DFT results

Formula; Theory; Remark; Relative energy vs. the P4mm polymorph [meV per atom]
orthorhombic perovskite barium titanate; DFT (PBE); doubtful: it includes the strain energy of another functional's geometry; -1.77